Relaxed structures from a DFT study of interstitial H in amorphous In-Hf-Zn oxide (In:Hf:Zn = 3:1:2)

They can include metastable forms and reference structures, such as a clean host or a free molecule. Learned potentials proposed many of the starting structures, and made any amorphous part.

A periodic cell (HHf10In30O85Zn20, charge +1), relaxed in r2SCAN:
146
Lattice="12.2729 0 0 0 12.2729 0 0 0 12.2729" pbc="T T T"
O 8.374 4.401 0.063
Hf 8.747 10.603 0.168
O 6.413 2.441 0.312
Zn 8.24 1.703 0.591
In 1.919 0.557 0.837
In 6.416 4.749 0.777
O 12.134 10.028 0.82
Zn 10.162 6.927 0.929
O 3.252 2.264 1.008
O 2.196 7.83 0.96
O 9.549 8.761 1.196
Zn 1.8 9.681 1.166
O 10.52 2.579 1.269
Zn 2.839 4.229 1.26
Zn 4.348 7.428 1.336
O 5.104 9.279 1.47
O 5.193 0.066 1.637
O 6.296 6.666 1.624
O 9.838 11.659 1.622
In 7.516 8.373 1.828
Zn 9.207 4.019 1.871
O 4.711 4.229 1.89
O 10.691 5.36 1.95
In 5.207 2.127 2.022
In 12.168 3.721 1.974
O 7.486 10.63 1.951
Zn 11.117 0.812 2.054
O 0.658 1.524 2.149
O 2.347 11.223 2.106
O 1.508 4.921 2.412
O 8.011 1.573 2.534
In 10.957 9.673 2.515
O 7.438 4.32 2.801
In 1.434 6.982 2.758
Hf 5.542 10.711 2.757
O 3.598 6.716 3.007
O 11.725 7.798 3.127
O 8.739 7.062 3.253
Hf 8.552 12.063 3.319
Zn 4.101 4.892 3.592
Zn 1.562 2.006 3.754
In 6.974 6.24 3.792
O 6.351 8.526 3.784
O 10.477 0.541 3.946
O 5.713 2.361 4.021
In 10.517 6.076 3.952
O 9.433 10.174 3.99
O 0.03 3.237 4.114
In 2.04 10.758 4.146
O 12.232 10.242 4.238
Hf 7.694 2.902 4.336
O 3.036 3.381 4.265
O 9.57 3.846 4.339
O 1.979 8.528 4.265
O 4.163 10.284 4.275
O 6.894 11.317 4.303
In 4.187 8.047 4.473
O 2.481 0.634 4.732
O 0.459 6.172 4.715
O 5.284 5.819 4.849
O 8.291 1.137 5.204
In 10.79 2.279 5.211
In 7.804 9.31 5.192
In 4.175 1.913 5.316
In 1.439 4.474 5.254
Hf 0.134 8.225 5.354
In 10.759 11.178 5.456
O 10.57 7.248 5.718
O 7.196 3.859 6.114
O 7.57 7.441 6.2
O 5.1 0.328 6.291
O 11.719 0.554 6.401
O 2.085 10.825 6.443
In 7.226 12.009 6.427
O 1.212 2.778 6.499
O 4.192 8.34 6.519
In 4.265 10.532 6.464
In 5.305 4.766 6.64
O 8.961 10.669 6.57
In 1.516 0.623 6.664
O 2.981 5.176 6.656
O 6.333 10.028 6.729
O 11.55 9.711 6.826
O 1.196 7.842 6.979
O 10.226 2.821 7.211
O 4.509 2.921 7.236
In 9.258 6.97 7.272
Zn 6.074 8.06 7.43
Zn 8.444 3.643 7.576
In 2.983 7.043 7.743
In 2.436 3.546 8.007
O 5.272 6.274 8
Zn 10.986 1.196 8.109
In 1.063 9.676 8.08
In 4.816 0.983 8.33
O 2.671 1.294 8.262
Zn 11.226 4.072 8.333
O 9.489 5.242 8.365
In 10.08 10.148 8.426
O 6.869 0.057 8.524
O 4.254 11.187 8.463
O 0.672 4.764 8.597
O 9.82 12.16 8.795
O 9.363 8.252 8.917
Zn 6.02 10.499 9.111
O 2.655 8.782 9.246
O 6.247 8.603 9.34
O 1.044 11.397 9.429
O 12.026 1.945 9.546
O 8.011 3.121 9.458
O 11.812 9.318 9.607
O 2.986 6.212 9.669
In 8.31 0.838 9.834
Zn 1.439 1.055 9.797
O 2.376 3.377 10.085
In 5.246 6.314 10.066
In 3.098 10.855 10.162
O 5.322 1.562 10.281
O 7.338 6.087 10.279
Zn 11.097 7.691 10.26
Zn 7.904 7.992 10.262
O 10.981 4.198 10.507
Hf 9.028 4.997 10.527
Zn 6.502 3.128 10.605
Hf 0.901 4.814 10.599
O 0.511 6.798 10.87
O 5.053 10.844 10.965
Hf 2.344 7.687 11.074
O 10.124 10.6 11.052
O 2.782 0.534 11.191
O 5.153 4.439 11.189
Hf 12.127 10.724 11.2
O 9.417 1.748 11.335
In 3.783 2.53 11.27
O 9.851 6.705 11.296
Hf 11.321 2.257 11.427
H 3.348 5.204 11.433
O 1.839 9.761 11.449
O 4.42 7.572 11.577
O 7.634 12.117 11.661
Zn 5.536 9.192 11.752
Zn 5.703 0.1 11.934
O 12.267 0.416 11.883
O 7.487 9.021 11.918
O 2.562 5.394 11.97
O 0.543 3.484 12.177

A periodic cell (HHf10In30O85Zn20, charge +1), relaxed in HSE06:
146
Lattice="12.2729 0 0 0 12.2729 0 0 0 12.2729" pbc="T T T"
O 8.368 4.416 0.076
Hf 8.758 10.592 0.188
O 6.406 2.432 0.314
Zn 8.223 1.681 0.594
In 1.903 0.568 0.841
In 6.411 4.738 0.773
O 12.121 10.011 0.819
Zn 10.15 6.917 0.887
O 3.252 2.265 0.984
O 2.208 7.827 0.964
Zn 2.838 4.24 1.234
O 9.541 8.747 1.224
Zn 1.784 9.68 1.158
O 10.527 2.59 1.274
Zn 4.353 7.44 1.337
O 5.135 9.276 1.474
O 5.194 0.062 1.645
O 6.312 6.658 1.622
O 9.845 11.653 1.644
In 7.507 8.377 1.84
Zn 9.203 4.017 1.905
O 4.704 4.228 1.878
In 5.189 2.124 2.002
In 12.163 3.735 1.978
O 10.681 5.377 1.968
O 7.493 10.627 1.963
Zn 11.109 0.832 2.081
O 2.314 11.232 2.104
O 0.661 1.543 2.155
O 1.5 4.936 2.374
O 8.019 1.555 2.541
In 10.958 9.676 2.52
O 7.415 4.308 2.806
In 1.459 6.983 2.764
Hf 5.553 10.709 2.765
O 3.615 6.731 3.025
O 11.748 7.818 3.14
O 8.715 7.069 3.29
Hf 8.556 12.053 3.339
Zn 4.112 4.892 3.588
Zn 1.563 2.035 3.761
In 6.954 6.219 3.752
O 6.346 8.523 3.794
In 10.527 6.154 3.925
O 10.471 0.546 3.971
O 5.686 2.336 3.994
O 9.444 10.169 4.001
O 0.027 3.263 4.12
In 2.045 10.773 4.143
O 12.241 10.253 4.239
Hf 7.675 2.875 4.336
O 3.031 3.401 4.279
O 9.543 3.778 4.309
O 1.992 8.55 4.254
O 4.162 10.294 4.276
O 6.896 11.293 4.308
In 4.193 8.069 4.475
O 2.479 0.65 4.734
O 0.509 6.191 4.701
O 5.307 5.792 4.852
O 8.253 1.11 5.203
In 10.794 2.289 5.206
In 7.798 9.318 5.197
In 4.173 1.917 5.311
In 1.443 4.486 5.269
Hf 0.165 8.234 5.348
In 10.769 11.179 5.457
O 10.614 7.216 5.732
O 7.182 3.825 6.122
O 7.607 7.488 6.238
O 5.091 0.336 6.296
O 11.731 0.553 6.401
O 2.093 10.839 6.44
In 7.217 12.004 6.437
O 1.221 2.789 6.491
O 4.204 8.343 6.514
In 4.263 10.539 6.47
In 5.309 4.761 6.645
O 8.966 10.678 6.564
In 1.519 0.633 6.654
O 2.977 5.183 6.678
O 6.324 10.047 6.733
O 11.56 9.716 6.822
O 1.221 7.863 6.977
O 10.227 2.812 7.199
O 4.494 2.923 7.22
In 9.284 6.969 7.268
Zn 6.092 8.062 7.444
Zn 8.443 3.631 7.579
In 2.997 7.055 7.737
In 2.427 3.549 8.003
O 5.299 6.262 8
Zn 10.979 1.186 8.104
In 1.065 9.683 8.082
In 4.801 0.987 8.321
O 2.658 1.3 8.254
Zn 11.208 4.066 8.343
O 9.48 5.242 8.358
In 10.087 10.143 8.403
O 6.871 0.078 8.526
O 4.243 11.199 8.467
O 0.662 4.751 8.602
O 9.823 12.141 8.806
O 9.383 8.254 8.902
Zn 6.008 10.513 9.109
O 2.649 8.796 9.247
O 6.269 8.624 9.345
O 1.052 11.386 9.434
O 8.01 3.123 9.472
O 12.011 1.932 9.559
O 11.806 9.335 9.598
O 3.029 6.243 9.654
In 8.32 0.81 9.845
Zn 1.426 1.042 9.789
O 2.378 3.393 10.076
In 5.25 6.3 10.065
Zn 11.111 7.683 10.23
In 3.092 10.854 10.167
O 5.293 1.566 10.265
O 7.334 6.088 10.283
Zn 7.917 7.987 10.257
O 10.966 4.185 10.507
Hf 9.008 4.981 10.524
Zn 6.486 3.11 10.605
Hf 0.879 4.802 10.598
O 0.523 6.793 10.845
O 5.036 10.835 10.968
Hf 2.355 7.684 11.066
O 10.129 10.596 11.077
O 2.762 0.53 11.199
O 5.156 4.438 11.19
Hf 12.127 10.72 11.202
O 9.407 1.736 11.34
In 3.76 2.514 11.251
O 9.856 6.696 11.268
Hf 11.309 2.248 11.439
H 3.327 5.195 11.389
O 1.836 9.755 11.449
O 4.429 7.568 11.573
Zn 5.555 9.182 11.738
O 7.636 12.1 11.665
Zn 5.704 0.074 11.945
O 12.264 0.412 11.893
O 2.555 5.395 11.936
O 7.504 9.016 11.93
O 0.527 3.484 12.176

A periodic cell (HHf10In30O85Zn20, charge +1), relaxed in r2SCAN:
146
Lattice="12.2729 0 0 0 12.2729 0 0 0 12.2729" pbc="T T T"
Hf 8.617 10.631 0.014
O 6.478 1.615 0.213
In 6.459 5.135 0.589
Zn 8.453 1.662 0.691
In 1.991 0.689 0.792
Zn 10.163 6.948 0.817
Zn 2.969 9.884 0.925
O 3.378 2.329 0.967
O 2.291 7.968 0.996
Zn 2.976 4.403 1.146
O 9.599 8.817 1.145
O 10.455 2.589 1.175
O 11.978 10.739 1.173
O 9.406 12.071 1.329
Zn 4.38 7.463 1.361
H 0.635 10.828 1.547
Zn 9.165 4.065 1.728
O 6.319 6.857 1.716
Zn 11.177 0.638 1.82
O 4.887 4.31 1.753
O 4.65 9.396 1.802
In 5.446 2.221 1.918
In 12.158 3.739 1.886
O 10.63 5.384 1.864
In 7.606 8.505 1.908
O 7.315 10.725 1.871
O 0.616 1.58 2.015
O 2.109 11.231 2.017
O 1.544 4.882 2.381
O 7.832 1.745 2.603
In 10.958 9.53 2.575
In 1.518 6.965 2.699
O 4.84 0.363 2.8
O 7.545 4.502 2.777
O 3.649 6.615 3.029
O 11.775 7.699 3.046
Hf 5.51 10.732 2.979
Hf 8.549 12.197 3.236
O 8.768 7.222 3.351
Zn 4.283 4.716 3.595
Zn 1.474 2.001 3.661
O 10.491 0.522 3.773
In 7.002 6.341 3.83
O 6.355 8.688 3.811
O 9.414 10.261 3.846
In 10.522 6.028 3.926
O 5.686 2.82 4.013
O 12.255 3.24 4.044
In 2.04 10.678 4.107
O 3.036 3.227 4.181
O 12.246 10.129 4.248
Hf 7.701 3.094 4.331
O 2.014 8.476 4.278
O 9.602 4 4.42
O 7 11.367 4.351
In 4.177 7.994 4.515
O 4.135 10.281 4.466
O 2.278 0.523 4.607
In 4.233 1.443 4.605
O 0.472 6.141 4.718
O 5.322 5.866 4.88
O 8.387 1.295 5.141
In 10.742 2.296 5.156
In 1.5 4.431 5.15
In 7.825 9.38 5.231
Hf 0.173 8.145 5.369
In 10.786 11.172 5.362
O 10.574 7.234 5.701
O 7.196 3.932 6.148
O 5.035 0.414 6.198
O 7.528 7.542 6.239
O 11.704 0.573 6.276
In 7.251 12.162 6.299
O 1.142 2.844 6.506
O 8.993 10.737 6.494
O 2.102 10.859 6.533
In 1.519 0.693 6.587
O 3.01 5.212 6.565
O 4.232 8.357 6.583
In 4.25 10.55 6.619
In 5.294 4.785 6.685
O 11.558 9.699 6.777
O 6.367 10.151 6.81
O 1.221 7.857 7.01
O 10.216 2.807 7.219
In 9.235 6.963 7.225
Zn 8.437 3.619 7.578
Zn 6.069 8.086 7.559
O 4.581 3.225 7.806
In 2.994 7.041 7.755
Zn 10.978 1.095 8.008
In 2.455 3.604 7.983
O 5.268 6.321 8.118
In 1.059 9.693 8.091
In 4.812 1.162 8.198
O 2.661 1.301 8.179
O 6.939 0.34 8.278
In 10.096 10.077 8.33
Zn 11.438 3.783 8.377
O 9.105 5.321 8.405
O 0.692 4.809 8.634
O 4.464 11.278 8.627
O 9.943 12.048 8.843
O 9.363 8.215 8.909
Zn 6.386 10.692 8.863
O 2.655 8.83 9.348
O 11.975 1.976 9.421
O 6.422 8.846 9.409
O 1.04 11.446 9.428
O 8 3.086 9.48
O 2.868 6.16 9.645
O 11.794 9.379 9.576
In 8.374 0.837 9.676
Zn 1.443 1.158 9.745
O 2.31 3.29 10.075
O 5.305 1.47 10.201
In 4.98 5.977 10.155
Zn 11.047 7.698 10.197
In 3.075 10.875 10.154
O 10.722 4.101 10.418
Hf 8.891 4.919 10.417
Zn 7.929 7.87 10.376
Hf 1.083 4.897 10.656
O 7.079 6.079 10.722
Zn 6.624 2.859 10.813
O 0.428 6.88 10.861
O 7.478 11.559 10.889
O 2.76 0.573 11.14
In 3.808 2.525 11.193
O 9.702 6.693 11.22
Hf 2.293 7.653 11.201
O 10.223 10.466 11.236
Hf 12.183 10.817 11.152
O 9.412 1.5 11.295
Hf 11.242 2.295 11.335
O 5.223 4.179 11.257
Zn 5.598 9.107 11.269
Zn 5.719 0.004 11.523
O 4.444 7.537 11.562
O 1.683 9.827 11.589
O 4.586 10.723 11.62
O 0.007 0.517 11.759
O 2.456 5.573 11.981
O 7.42 8.949 12.021
O 0.431 3.56 12.087
O 8.168 4.08 12.238

A periodic cell (HHf10In30O85Zn20, charge +1), relaxed in HSE06:
146
Lattice="12.2729 0 0 0 12.2729 0 0 0 12.2729" pbc="T T T"
Hf 8.648 10.637 0.049
O 6.436 1.643 0.221
In 6.442 5.13 0.575
Zn 8.41 1.668 0.677
In 1.945 0.685 0.785
Zn 10.153 6.949 0.795
Zn 2.971 9.886 0.923
O 3.357 2.323 0.962
O 2.299 7.959 0.999
Zn 2.978 4.411 1.136
O 12.041 10.503 1.083
O 10.471 2.637 1.179
O 9.59 8.806 1.176
Zn 4.377 7.479 1.364
O 9.457 12.058 1.38
H 0.657 10.699 1.48
Zn 9.158 4.083 1.746
O 4.885 4.312 1.749
O 6.33 6.853 1.697
O 4.664 9.413 1.787
Zn 11.107 0.805 1.913
In 5.402 2.222 1.916
In 12.168 3.789 1.87
O 10.623 5.409 1.885
In 7.598 8.511 1.914
O 7.326 10.732 1.888
O 0.613 1.614 2.016
O 2.097 11.237 2.002
O 1.543 4.918 2.348
O 7.88 1.753 2.595
In 10.956 9.533 2.586
In 1.523 6.983 2.71
O 4.849 0.363 2.812
O 7.541 4.506 2.799
O 3.657 6.639 3.049
Hf 5.514 10.731 2.988
O 11.771 7.716 3.103
Hf 8.543 12.202 3.266
O 8.742 7.23 3.385
Zn 4.29 4.728 3.596
Zn 1.491 2.036 3.654
O 10.472 0.577 3.832
In 6.978 6.333 3.795
O 6.351 8.689 3.807
In 10.5 6.048 3.934
O 9.433 10.281 3.859
O 5.688 2.799 3.988
O 12.268 3.274 4.034
In 2.031 10.695 4.089
O 3.046 3.245 4.188
O 12.243 10.159 4.247
Hf 7.698 3.083 4.337
O 2.009 8.5 4.268
O 9.604 3.988 4.429
O 6.997 11.344 4.362
In 4.163 8.012 4.52
O 4.12 10.279 4.457
O 2.285 0.537 4.596
In 4.24 1.447 4.609
O 0.514 6.152 4.713
O 5.34 5.851 4.885
O 8.317 1.273 5.141
In 10.786 2.338 5.175
In 1.512 4.444 5.166
In 7.817 9.383 5.232
Hf 0.174 8.146 5.358
In 10.787 11.18 5.378
O 10.596 7.189 5.726
O 5.023 0.414 6.197
O 7.188 3.915 6.153
O 11.718 0.573 6.283
O 7.549 7.579 6.273
In 7.235 12.149 6.312
O 1.159 2.84 6.481
O 8.988 10.726 6.491
O 2.099 10.865 6.524
In 1.526 0.69 6.567
O 3.008 5.212 6.583
O 4.231 8.351 6.577
In 4.231 10.548 6.605
In 5.296 4.781 6.69
O 11.558 9.703 6.778
O 6.341 10.16 6.793
O 1.227 7.867 7
O 10.228 2.806 7.217
In 9.24 6.964 7.233
Zn 8.441 3.614 7.579
Zn 6.068 8.072 7.562
O 4.564 3.195 7.748
In 2.986 7.043 7.746
Zn 10.98 1.091 8.01
In 2.454 3.584 7.971
O 5.269 6.303 8.123
In 1.062 9.69 8.088
In 4.796 1.152 8.192
O 2.646 1.294 8.165
O 6.934 0.318 8.296
In 10.107 10.074 8.329
Zn 11.417 3.775 8.434
O 9.086 5.325 8.406
O 0.699 4.782 8.638
O 4.439 11.278 8.606
Zn 6.353 10.678 8.822
O 9.918 12.043 8.815
O 9.384 8.215 8.901
O 2.659 8.825 9.319
O 11.977 1.95 9.441
O 6.438 8.854 9.405
O 1.056 11.42 9.437
O 7.987 3.066 9.486
O 2.874 6.175 9.633
O 11.8 9.373 9.574
In 8.378 0.813 9.695
Zn 1.445 1.124 9.736
O 2.346 3.293 10.062
In 3.08 10.866 10.147
O 5.282 1.47 10.189
In 4.971 5.982 10.156
Zn 11.066 7.675 10.178
O 10.668 4.049 10.402
Hf 8.865 4.907 10.415
Zn 7.939 7.874 10.379
Hf 1.139 4.903 10.642
O 7.067 6.079 10.72
Zn 6.589 2.861 10.79
O 0.45 6.871 10.857
O 7.506 11.6 10.963
O 2.747 0.568 11.153
In 3.799 2.504 11.201
O 5.207 4.184 11.25
O 9.707 6.675 11.205
Hf 2.31 7.664 11.19
O 10.223 10.468 11.229
Hf 12.188 10.783 11.167
O 9.41 1.495 11.315
Hf 11.244 2.284 11.345
Zn 5.619 9.115 11.271
Zn 5.726 0.01 11.517
O 4.452 7.548 11.549
O 1.738 9.808 11.561
O 4.601 10.729 11.585
O 12.271 0.486 11.786
O 2.502 5.577 11.96
O 7.44 8.962 12.03
O 0.419 3.587 12.063
O 8.156 4.097 12.254

A periodic cell (HHf10In30O85Zn20, charge -1), relaxed in r2SCAN:
146
Lattice="12.2729 0 0 0 12.2729 0 0 0 12.2729" pbc="T T T"
O 8.47 4.405 0.132
Hf 8.754 10.552 0.244
O 6.456 2.474 0.339
Zn 8.251 1.665 0.553
In 6.468 4.786 0.675
In 1.933 0.601 0.816
O 12.118 10.014 0.829
Zn 10.134 6.881 0.922
O 3.25 2.326 0.97
O 2.154 7.837 1.005
Zn 2.884 4.417 1.057
Zn 1.802 9.698 1.146
O 10.518 2.513 1.232
O 9.54 8.746 1.255
Zn 4.33 7.387 1.369
O 5.069 9.265 1.575
O 5.175 0.085 1.677
O 6.307 6.662 1.65
O 9.861 11.617 1.671
O 4.717 4.306 1.809
In 12.229 3.677 1.937
Zn 9.245 3.984 1.898
In 7.519 8.361 1.892
Zn 11.151 0.776 2.033
In 5.168 2.186 1.978
O 10.759 5.335 1.952
O 7.485 10.612 2.021
O 2.337 11.239 2.103
O 0.678 1.509 2.175
O 1.584 4.867 2.437
O 8.061 1.546 2.517
In 10.976 9.662 2.539
O 7.415 4.289 2.787
In 1.43 6.941 2.765
Hf 5.548 10.737 2.795
O 3.598 6.713 3.042
O 8.754 6.988 3.239
O 11.739 7.795 3.164
Hf 8.584 12.066 3.348
Zn 4.08 4.864 3.544
Zn 1.554 1.982 3.796
In 6.97 6.19 3.762
O 6.378 8.506 3.839
O 10.53 0.527 3.944
O 5.709 2.293 3.977
In 10.541 6.04 3.953
O 9.454 10.156 4.026
O 0.024 3.23 4.12
In 2.076 10.746 4.153
Hf 7.682 2.884 4.286
O 3.065 3.341 4.253
O 9.575 3.84 4.281
O 2.002 8.524 4.282
O 12.266 10.244 4.251
O 4.193 10.29 4.33
O 6.911 11.336 4.348
In 4.209 8.055 4.484
O 2.482 0.597 4.75
O 0.476 6.152 4.715
O 5.294 5.76 4.827
O 8.362 1.143 5.154
In 10.762 2.28 5.216
In 1.472 4.455 5.237
In 7.799 9.345 5.247
In 4.182 1.885 5.311
Hf 0.143 8.218 5.353
In 10.794 11.191 5.465
O 10.582 7.229 5.711
O 7.178 3.725 6.088
O 7.59 7.459 6.227
O 5.096 0.305 6.306
O 11.744 0.573 6.412
In 7.249 12.078 6.437
O 1.287 2.739 6.466
O 4.257 8.325 6.537
O 2.136 10.799 6.506
In 5.35 4.725 6.626
O 2.987 5.179 6.637
In 4.311 10.523 6.551
O 8.977 10.741 6.57
In 1.545 0.594 6.706
O 11.557 9.686 6.807
O 6.388 10.069 6.809
O 1.209 7.828 6.973
O 10.149 2.827 7.231
O 4.492 2.917 7.22
In 9.275 6.969 7.281
Zn 6.105 7.992 7.479
Zn 8.155 2.946 7.632
In 3.006 7.044 7.739
In 2.432 3.556 8.011
O 5.361 6.183 8.005
O 7.215 1.128 8.117
Zn 11.001 1.246 8.118
In 1.053 9.64 8.116
In 4.913 1.047 8.327
O 2.737 1.254 8.273
Zn 11.153 4.144 8.335
In 10.06 10.127 8.397
O 0.665 4.68 8.594
O 9.784 5.533 8.589
O 4.451 11.216 8.562
O 9.971 12.117 8.819
O 9.248 8.306 8.91
O 2.678 8.772 9.233
Zn 6.033 10.297 9.31
O 6.133 8.389 9.414
H 7.538 10.944 9.378
O 1.081 11.393 9.441
O 7.958 3.583 9.454
O 12.053 1.921 9.568
O 3.053 6.191 9.62
O 11.752 9.342 9.587
Zn 1.496 1.083 9.823
In 8.288 0.392 9.864
O 2.356 3.297 10.078
In 5.199 6.237 10.098
Zn 11.041 7.634 10.139
In 3.099 10.809 10.167
O 5.398 1.455 10.335
Zn 7.885 7.957 10.353
Hf 9 5.03 10.52
Zn 6.622 2.999 10.617
O 10.943 4.162 10.601
Hf 0.884 4.753 10.643
O 7.253 6.119 10.612
O 0.451 6.791 10.641
O 5.198 4.324 11.138
Hf 2.298 7.533 11.114
O 10.098 10.641 11.112
O 4.992 10.738 11.088
O 2.834 0.517 11.202
O 9.303 1.712 11.159
In 3.854 2.588 11.243
Hf 12.122 10.707 11.203
O 9.792 6.821 11.319
Hf 11.232 2.224 11.394
O 1.797 9.698 11.436
O 4.383 7.5 11.658
O 12.25 0.388 11.904
O 2.263 5.521 11.931
Zn 5.49 9.09 11.861
O 7.605 12.108 11.853
Zn 5.647 0.034 11.978
O 7.449 9.027 11.987
O 0.536 3.352 12.169

A periodic cell (HHf10In30O85Zn20, charge -1), relaxed in HSE06:
146
Lattice="12.2729 0 0 0 12.2729 0 0 0 12.2729" pbc="T T T"
O 8.438 4.425 0.12
O 6.442 2.458 0.343
Hf 8.761 10.542 0.26
Zn 8.227 1.626 0.552
In 6.452 4.767 0.691
In 1.921 0.609 0.816
O 12.103 9.996 0.829
O 3.256 2.321 0.95
Zn 10.136 6.882 0.903
O 2.17 7.832 1.017
Zn 2.874 4.419 1.052
Zn 1.783 9.694 1.142
O 10.522 2.527 1.235
O 9.529 8.736 1.279
Zn 4.327 7.399 1.376
O 6.318 6.655 1.65
O 5.09 9.263 1.58
O 5.175 0.077 1.683
O 9.864 11.617 1.687
O 4.707 4.298 1.811
In 12.219 3.688 1.94
Zn 9.234 3.988 1.882
In 7.51 8.361 1.904
In 5.156 2.176 1.969
O 10.742 5.342 1.969
O 7.49 10.605 2.029
Zn 11.143 0.797 2.056
O 2.302 11.247 2.101
O 0.681 1.53 2.174
O 1.566 4.882 2.411
O 8.068 1.534 2.523
In 10.974 9.659 2.544
O 7.413 4.279 2.786
In 1.447 6.943 2.773
Hf 5.558 10.735 2.802
O 3.611 6.723 3.068
O 11.749 7.801 3.17
O 8.733 6.991 3.273
Hf 8.587 12.058 3.363
Zn 4.093 4.864 3.552
In 6.956 6.172 3.733
Zn 1.557 2.009 3.796
O 6.372 8.508 3.848
In 10.537 6.079 3.942
O 10.523 0.537 3.968
O 5.692 2.288 3.958
O 9.461 10.156 4.034
O 0.02 3.249 4.126
In 2.075 10.761 4.148
O 12.268 10.251 4.25
Hf 7.679 2.867 4.285
O 3.057 3.359 4.27
O 9.559 3.808 4.293
O 2.006 8.544 4.271
O 4.187 10.299 4.326
O 6.91 11.32 4.349
In 4.206 8.083 4.484
O 2.484 0.613 4.747
O 0.511 6.165 4.706
O 5.325 5.724 4.834
O 8.33 1.123 5.152
In 10.771 2.291 5.219
In 4.185 1.893 5.305
In 1.471 4.464 5.255
Hf 0.162 8.221 5.346
In 7.791 9.356 5.251
In 10.802 11.191 5.465
O 10.613 7.202 5.72
O 7.167 3.691 6.096
O 5.09 0.317 6.308
O 7.62 7.504 6.257
O 11.76 0.564 6.409
In 7.243 12.075 6.446
O 1.283 2.748 6.462
O 4.26 8.331 6.53
O 2.143 10.814 6.499
In 5.363 4.714 6.635
In 4.308 10.535 6.553
O 8.981 10.746 6.561
In 1.553 0.604 6.69
O 2.974 5.183 6.658
O 11.565 9.688 6.802
O 6.378 10.094 6.805
O 1.226 7.847 6.97
O 10.158 2.803 7.228
O 4.481 2.917 7.206
In 9.296 6.975 7.277
Zn 6.108 7.983 7.479
Zn 8.159 2.927 7.636
In 3.011 7.054 7.731
In 2.421 3.555 8.006
O 5.371 6.169 8.001
O 7.215 1.098 8.135
Zn 11.01 1.225 8.117
In 1.056 9.647 8.116
In 4.899 1.051 8.32
O 2.724 1.262 8.261
Zn 11.139 4.132 8.353
In 10.07 10.12 8.376
O 0.66 4.666 8.601
O 9.767 5.524 8.569
O 4.435 11.23 8.56
O 9.978 12.094 8.823
O 9.271 8.309 8.897
O 2.671 8.791 9.229
Zn 6.016 10.306 9.299
O 6.132 8.401 9.406
H 7.555 10.927 9.383
O 1.088 11.383 9.447
O 7.962 3.567 9.458
O 12.049 1.905 9.58
O 3.086 6.23 9.609
O 11.751 9.354 9.582
Zn 1.496 1.07 9.821
In 8.305 0.364 9.867
O 2.37 3.312 10.07
In 5.209 6.242 10.092
Zn 11.059 7.635 10.135
In 3.092 10.806 10.172
O 5.372 1.475 10.317
Zn 7.884 7.975 10.33
Hf 8.988 5.037 10.503
O 7.265 6.133 10.55
Zn 6.614 3.003 10.618
O 10.928 4.144 10.584
Hf 0.882 4.748 10.641
O 0.466 6.786 10.637
Hf 2.313 7.529 11.11
O 10.102 10.638 11.133
O 4.981 10.732 11.083
O 2.824 0.513 11.211
O 9.301 1.686 11.167
In 3.85 2.595 11.234
O 5.207 4.336 11.152
Hf 12.122 10.705 11.205
O 9.812 6.806 11.308
Hf 11.223 2.221 11.399
O 1.794 9.694 11.439
O 4.395 7.499 11.659
O 7.602 12.088 11.85
O 12.252 0.386 11.913
O 2.277 5.518 11.906
Zn 5.502 9.091 11.859
Zn 5.642 0.022 11.976
O 7.461 9.02 11.994
O 0.517 3.368 12.169
